Calculated properties

We ran PBEsol on r2SCAN+rVV10 geometries on a freestanding (101)-oriented tetragonal Hf$_{0.5}$Zr$_{0.5}$O$_2$ (P42/nmc) thin film with a thickness of 6 cation layers ((hkl) relative to a 3.6 Å × 3.6 Å × 5.2 Å cell, planes alternately Hf and Zr, adsorbate-free, 2 Sc on Hf sites with 1 V_O per 45 Å² cell, dopants one cation layer below the surface) (remark: not checked against measurements; the doped film is only metastable) and found that its solution energy (taking up bixbyite Sc2O3 and giving off monoclinic HfO2) is -0.134 eV per Sc and its change on doping in the vacuum-level step (face near the dopants minus far face) is -0.88 eV.
When a Cl atom (bonded to Al, and to Al of the surface; one of 2 alike) of intact adsorbed AlMeCl2 on bare, unpassivated (0001) surface of the α polymorph of Al$_2$O$_3$ (adsorbate coverage of 0.73 per nm²) is calculated with r2SCAN ΔSCF on r2SCAN+rVV10 geometries (remark: not checked against measurements), the core-level Cl 2p3/2 binding-energy shift (relative to Cl bonded to Al in gaseous AlMeCl2) is -0.96 eV, the initial-state part of the Cl 2p3/2 shift (relative to Cl bonded to Al in gaseous AlMeCl2) is 0.13 eV and the final-state (screening) part of the Cl 2p3/2 shift (relative to Cl bonded to Al in gaseous AlMeCl2) is -1.09 eV.
We ran rev-vdW-DF2 on r2SCAN+rVV10 geometries on the reaction Hf-O + H2 → Hf-H + H-O of one molecule with one Hf-O bond in HfAl$_2$O$_5$ in non-crystalline form (for one 2.11 Å bond chosen as representative, with 8 O around the Hf under attack and 2 Al plus 1 Hf around the leaving O, at 106° and 113° to the bond) (remark: the same calculation in r2SCAN+rVV10 missed its lab check on reaction energies; a learned potential made the glass; other bonds change too; the search is unsure in glasses with a metal; the attacked bond doesn't fully break) and found that its reaction energy (from the free gas and the empty glass, negative if favourable) is 2.11 eV.
When interstitial O near the interface of amorphous Al2O3 on amorphous InGa3Zn2O8 (6.9 Å into the amorphous InGa3Zn2O8 from interface 2, bonded to 2 O at charge +2, bonded to 1 Ga + 2 In at charge -2, Fermi level at the VBM of amorphous InGa3Zn2O8, against O2 molecules) is calculated with HSE (remark: one site in one model; includes a wider rearrangement of the stack; the defect moves or rebonds away from this site; not converged with the cell's size; its depth differs with its charge; not checked against measurements), the formation energy (charge -1) is 3.22 eV.